{"compound": "In2GaAlAs4", "space_group": "Pmm2", "system": "(100)-plane biaxial strain: -2.4%", "method": "PBEsol", "longest In bond length in the first coordination shell [Å]": 2.595, "out-of-plane strain normal to (100) [%]": 1.816}
{"compound": "In2GaBi3", "space_group": "C222", "method": "PBEsol", "longest In bond length in the first coordination shell [Å]": 3.818}
{"compound": "Cd2InAl3O8", "space_group": "Cm", "system": "(001)-plane biaxial strain: +3%", "method": "PBEsol", "longest In bond length in the first coordination shell [Å]": 2.245, "out-of-plane strain normal to (001) [%]": -3.165}
{"compound": "In2Al2AsSb3", "space_group": "Pmm2", "method": "PBEsol", "longest In bond length in the first coordination shell [Å]": 2.792}
{"compound": "In2TeS", "space_group": "Ama2", "system": "at a pressure of 6 GPa", "method": "LDA", "longest In bond length in the first coordination shell [Å]": 3.998, "ΔV/V [%]": -13.25}
{"compound": "Ba2InSbSe5", "space_group": "Cmc21", "method": "PBEsol", "longest In bond length in the first coordination shell [Å]": 2.668}
{"compound": "In6Ga2Se5S3", "space_group": "Pm", "system": "(001)-plane biaxial strain: -2.4%", "method": "PBE+D3(BJ)", "longest In bond length in the first coordination shell [Å]": 2.769, "out-of-plane strain normal to (001) [%]": 1.470}
{"compound": "Sr2InSbN4", "space_group": "C2/m", "system": "(001)-plane biaxial strain: -1.5%", "method": "PBE", "longest In bond length in the first coordination shell [Å]": 2.431, "out-of-plane strain normal to (001) [%]": 1.189}